Computed values

crystal & symmetry & system & method & ΔE vs. the undeformed cell [meV atom⁻¹] & longitudinal stress in uniaxial tension (+) or compression (−) [GPa] \\
\hline
Ta4W & No. 166 & -3% uniaxial strain along [11-20] & MACE-MPA-0 (machine-learned potential) & 8.020 & -4.869 \\